Computed values

[HSE06 ΔSCF on r2SCAN+rVV10 geometries] clean Cu2O(111), surface O atom (bonded to 3 Cu, and to Hf of the adsorbate; 0.1 Å above the adsorbate-free surface's top heavy atom) beside intact adsorbed HfCp(NMe2)3, adsorbed at an areal density of 0.81/nm² (remark: its lab check passed, but had no case like this; another termination may be more stable; the surface is metastable, as it has a lower form; partly dissociated, with a bond stretched by over 18%): BE(O 1s) relative to E_vac of the surface prior to adsorption (single-line experimental calibration) = 536.07 eV, O 1s core-level shift with respect to the substrate line = 0.39 eV
[PW6B95-D3(BJ)//ωB97X-D3(BJ)] precursor complex in the gas-phase ligand metathesis of HfI4 with Ga(CH3)3 giving Hf(CH3)I3 and Ga(CH3)2I, in the singlet electronic state (remark: not checked against measurements): enthalpy at 298 K with respect to the infinitely separated reactants = -50.8 kJ/mol
[r2SCAN+rVV10] one In atom on free-standing pristine graphene, at 4% biaxial tension, where it lands: electrons lost by In according to Bader charge analysis = 0.71 e, shortest In–C distance d_min = 2.81 Å
[r2SCAN on PBEsol geometries] aluminum [Fm-3m], random substitution of aluminum by palladium, c = 2.9/100 per lattice site: density of states at the Fermi level = 0.36 states/(eV atom)
[r²SCAN] interstitial H near the SiO2/Si0.5Ge0.5(001) interface, with Si0.5Ge0.5 strained to match Si, 0.6 Å into the amorphous SiO2 from interface 1, bonded to 1 Si at charge +1, bonded to 1 Si at charge -1, Fermi level at the VBM of Si0.5Ge0.5, against H2 molecules (remark: one site in one model; includes a wider rearrangement of the stack; its rebonding leaves an atom further out short of a bond; not checked against measurements): formation energy, charge state 0 = 0.26 eV, formation energy, charge state -1 = 0.79 eV
[HSE06 ΔSCF] GeO2 film on the Ge(001) substrate, O atom (bonded to 1 H at 0.96 Å and 1 Ge at 1.73 Å with an angle of 117°; bonded to the added H; 2.0 Å into the amorphous GeO2 from the interface) at interstitial H (charge -1; 2.6 Å into the amorphous GeO2 from the interface) in a stack (remark: atoms' shifts narrowly missed their lab check; one small model of the interface; atoms move off their sites; the H stays a proton, with its electrons on the stack's own atoms): O 1s chemical shift relative to the same atom in the absence of the defect = 0.83 eV
[HSE06 on r2SCAN geometries] 3C polytype of SiC (F-43m) with beryllium substituting for 3.12% of the carbon at a dopant density of 1.5×10²¹ cm⁻³, ordered doping, neutral -42m-symmetry centers, lattice parameters constrained to undoped r2SCAN values, excluding spin-orbit coupling (remark: not checked against measurements; another form is close in energy, and other methods may prefer it; the valence band edge is ill-defined): computed centroid of the second-lowest majority-spin impurity band in the band gap, measured from the valence band maximum = 0.67 eV, computed lower edge of the second-lowest majority-spin in-gap impurity band relative to the valence band maximum = 0.46 eV, computed second-lowest majority-spin in-gap impurity band, top above E_VBM = 0.79 eV, filling fraction of the second-lowest in-gap impurity band in the majority-spin channel = 100 %, percentage of the second-lowest majority-spin gap impurity band residing on the Be atom = 23 %, neighbor-atom character around Be of the second-lowest in-gap impurity band in the majority-spin channel = 25 %
[HSE06 on r2SCAN geometries] amorphous In-Zn mixed oxide with a molar In-to-Zn ratio of 1:5, O atom (bonded to 4 Zn; 2.39 Å from the defect) at interstitial H (charge -1; as H on metal; nearest metals Zn at 1.7 Å, Zn at 1.8 Å, Zn at 2.2 Å, Zn at 2.7 Å and Zn at 2.7 Å) (remark: such values missed their lab check; a learned potential made the glass; usually not the lowest form at this charge): ¹⁷O quadrupolar coupling constant C_Q = -1.54 MHz
[HSE06 (partly with r2SCAN force constants) + T-matrix] aluminum nitride, Pb_Al, q = -1 (remark: not checked against measurements; the defect's scattering is probably a little low; a charged defect's resonance can depend on the cell's size): lowest resonant phonon-scattering frequency, sharp or broad, from the scattering phase shifts = 2.2 THz
[ωB97X-D3(BJ)] the gas-phase oxidative addition Ir(acac)(CO)2 + H2S → IrH(acac)(SH)(CO)2, acac: acetylacetonate: r(S···H) in the product (cleaved bond) = 2.75 Å, Mayer bond order (MBO) of the cleaved S–H bond in the product = 0.04, Ir-S distance in the product (new bond) = 2.36 Å, Ir-S Mayer BO (bond formed, product) = 0.85, Ir-H distance in the product (new bond) = 1.57 Å, Ir-H Mayer BO (bond formed, product) = 0.86
[finite-field PBEsol] α-cristobalite SiO2(101) with a single-silanol density of 4.9 nm⁻², those unreacted O-H bonds that were held in place (1 per cell) around the step O-SiMe3* + BCl3 → O-BCl2* + SiMe3Cl (earlier: SiMe3(NMe2) binds at O-H and loses NMe2 as HNMe2), cell covering 1.6 square nanometres (remark: not checked against measurements; each bond is taken as a local mode): sum of the infrared intensities of their stretching vibrations before the step, for light polarized along the surface normal = 2 km/mol
[r²SCAN] perfect face-centred cubic Ir, tension normal to (210) at 0 K, lateral lattice fixed, no shear, smallest cell so no slip is possible, tensile stress positive: tensile stress at 18% strain = 48.3 GPa, tensile stress at 18.75% strain = 48.2 GPa, tensile stress at 19.5% strain = 48.2 GPa, tensile stress at 21% strain = 48.1 GPa, tensile stress at 24% strain = 48.0 GPa, tensile stress at 27% strain = 48.0 GPa
[HSE06 ΔSCF on r2SCAN+rVV10 geometries] clean MgO(100), O atom (bonded to C; O-C 1.15 Å) of intact adsorbed Mo(CO)6, adsorbed at an areal density of 0.71/nm² (remark: its lab check passed, but had no case like this; a bond of the surface opens): BE(O 1s) relative to E_vac of the surface prior to adsorption (single-line experimental calibration) = 537.30 eV, O 1s core-level shift with respect to the substrate line = 3.60 eV
[r2SCAN+rVV10] CO2 adsorbed on bare wurtzite ZnO(10-10), coverage 0.75 per nm², intact: ΔE_ads (negative means binding) = -1.28 eV
[r2SCAN+rVV10] β-Si3N4(0001) (NH2: 6.0 nm⁻², NH: 6.0 nm⁻²), band of the bend of NH bonded to two Si (mixed with the rock of NH2 bonded to Si; the lower in wavenumber of 2 such; one mode per cell) at the reacting site before the step N-MoF5* + N2H4 → N-MoF4(NHNH2)* + HF (earlier: MoF6 binds at N-H and loses F as HF; one surface proton had also moved), cell covering 1.5 square nanometres (remark: such values missed their lab check in r2SCAN+rVV10): harmonic frequency ω = 807 1/cm
[r²SCAN] copper dialuminide [I4/mcm], substrate-free layer, 0.8 nm thick, parallel to the (100) plane, atomic layers: 8, termination: Al on both faces, as-cut spacing to next Al layer: 1.09 Å, adsorbate: ordered Cl on top face, coverage: 3.5 atoms/nm²: separation of atomic planes 1 and 2 from the top after relaxation = 0.953 Å, separation of atomic planes 2 and 3 from the top after relaxation = 0.829 Å, separation of atomic planes 3 and 4 from the top after relaxation = 1.041 Å
[transition-state theory on r2SCAN+rVV10] Ge(110), with one H on each top Ge atom, etch step (*Ge)(*GeH)2GeH + HBr(g) → (*GeH)2GeHBr + *GeH (HBr breaking the Ge-Ge back bond), 1.36 nm² cell (remark: this method missed its lab check on barriers): base-10 logarithm of the reaction rate in s⁻¹ per unoccupied site, starting from the gaseous reactant at 1 Torr and 25 °C = -26.3, base-10 logarithm of the reaction rate in s⁻¹ per unoccupied site, starting from the gaseous reactant at 1 Torr and 250 °C = -13.6, base-10 logarithm of the reaction rate in s⁻¹ per unoccupied site, starting from the gaseous reactant at 1 Torr and 600 °C = -6.7, log base 10 of the per-second reaction rate constant of the adsorbed species at 25 °C = -19.2, log base 10 of the per-second reaction rate constant of the adsorbed species at 250 °C = -5.6
[ωB97M-V//ωB97X-D3(BJ)] gas-phase ion-pair formation e⁻ + SbMe2(NEt2) → SbMe(NEt2)⁺ + CH3⁻ + e⁻ (remark: not checked against measurements): 0 K thermochemical limit for the reaction = 8.67 eV
[r2SCAN with HSE06 band edges] Ga3AlP4 [P-43m], Mg_i, ordered phase of the alloy (remark: a lower state may be missing): (+2/0) level relative to the valence band maximum = 1.78 eV, (+2/0) level's depth below the conduction band minimum = 0.50 eV
[RPBE//rev-vdW-DF2] SiH3CH3* → SiH2CH3* + H* on Br-precovered, Si-terminated tetragonal MoSi2(112) (6.5 Br/nm²), 1.24 nm² of surface per periodic cell (remark: the layer has a lower arrangement that the search missed; the surface itself rearranges; the layer rearranges into a higher form than its reference, and a lower one may exist): transition-state energy relative to the gas-phase reactant = 2.22 eV
[PBEsol on r2SCAN geometries] MoC [P-6m2], dissolved Bi, rich limits set by the pure elements or spontaneous vacancies, ignoring other compounds (remark: the same calculation in r2SCAN missed its lab check): Q (V_C mechanism, equilibrium, Mo-rich, from the most stable site) = 6.77 eV, equilibrium E_a for C-vacancy-assisted diffusion from the ground-state site, C-rich = 8.12 eV
[r2SCAN+rVV10//rev-vdW-DF2] reaction MoF6* + Si* → MoF5* + SiF* on Mo(321) precovered with 5.4 Si per nm², 1.11 nm² of surface per periodic cell (remark: the same calculation in rev-vdW-DF2 missed its lab check on clean surfaces' barriers; the barrier may be too low, as DFT didn't follow the whole path; DFT didn't follow the whole path): activation barrier with respect to the separately adsorbed reactants = 0.54 eV
[r2SCAN+rVV10] bilayer of GaSe-type GaInTe2 (Te-In-Ga-Te from the bottom) on GaSe-type GaInTe2 (Te-Ga-In-Te from the bottom) sliding from AbbA BccB to AbbA CaaC stacking, stacking written from the bottom layer up, anion sites capitalized (remark: this method missed its lab check): shear domain wall thickness in the FK model = 3.95 nm
[r2SCAN+rVV10] single In adatom on the Os(0001) surface: adatom–Os bond length (shortest) at the lowest-barrier diffusion transition state = 2.77 Å, height above the topmost atom of the clean surface at the saddle point of the lowest-barrier hop = 2.38 Å, Bader charge at the saddle point for the most favorable hop = 0.46 e, Hirshfeld spin moment (absolute value) of the diffusing adatom at the top of the lowest hopping barrier = 0.00 μ_B